crystal	space group	system	functional	result	observed
titanium tantalum niobium carbide (TiTa3NbC5)	#160	biaxial ε∥ = +0.75%, (10-10) plane	PBEsol	density of states within about 0.2 eV of the Fermi level 0.308 states/eV per atom	-
titanium tantalum vanadium silicide (TiTaVSi6)	#3	biaxial ε∥ = -3%, (001) plane	SCAN	density of states within about 0.2 eV of the Fermi level 0.247 states/eV per atom; energy relative to the unstrained cell 38.03 meV/atom; mean in-plane stress, positive in tension -15.31 GPa	-
Al4NPAs2	Pmm2	-	PBE+D3(BJ)	density of states within about 0.2 eV of the Fermi level 0.197 states/eV per atom	-
Ru-Co compound RuCo5	#38	biaxial ε∥ = -1.5%, (100) plane	PBEsol	density of states within about 0.2 eV of the Fermi level 1.183 states/eV per atom; spin polarisation near the Fermi level -10.31 %; largest spin moment on one atom 1.628 μB; mean in-plane stress, positive in tension -8.655 GPa	-
Ti-Nb compound TiNb	#166	pressure: 5 GPa	PBE	density of states within about 0.2 eV of the Fermi level 1.581 states/eV per atom; mean Fermi velocity 4.053 10⁵ m/s	-
Cu3Rh	R-3m	on the lattice of Ru3Rh	PBE	density of states within about 0.2 eV of the Fermi level 0.759 states/eV per atom; mean Fermi velocity 3.976 10⁵ m/s; Drude plasma energy (mean over directions) 6.234 eV; Drude plasma energy (in the basal plane) 6.524 eV; Drude plasma energy (along c) 5.611 eV; resistivity times mean free path, ρλ (mean over directions) 8.208 10⁻¹⁶ Ω m²	-
hafnium zirconium silicide (HfZr3Si4)	#6	fixed HfTi3Si4 cell	r2SCAN	density of states within about 0.2 eV of the Fermi level 0.197 states/eV per atom	-
ZrTiGe2Si2	C2	-	PBEsol	density of states within about 0.2 eV of the Fermi level 0.351 states/eV per atom	-
Ru	Fm-3m	-	PBEsol	density of states within about 0.2 eV of the Fermi level 1.049 states/eV per atom; mean Fermi velocity 6.937 10⁵ m/s; shear modulus (Hill average) 199.9 GPa; Young's modulus (Hill average) 502.0 GPa; elastic constant C11 516.0 GPa; elastic constant C12 255.2 GPa	Ru (P63/mmc): Young's modulus = 413.7 GPa (polycrystal, 293 K); Ru (hcp, P63/mmc): shear modulus = 173 GPa
Hf-Nb compound Hf2Nb3	#69	biaxial ε∥ = -0.75%, (100) plane	PBE	density of states within about 0.2 eV of the Fermi level 1.590 states/eV per atom; energy relative to the unstrained cell 0.790 meV/atom; mean in-plane stress, positive in tension -0.741 GPa	-
tantalum sulfide (TaS2)	-	isolated sheet, fixed TaSe2 cell	PW91	density of states within about 0.2 eV of the Fermi level 0.873 states/eV per atom	-
Nb-Ru-Al compound NbRu2Al	#123	uniaxial [100] strain of +1.2%	LDA	density of states within about 0.2 eV of the Fermi level 0.320 states/eV per atom	-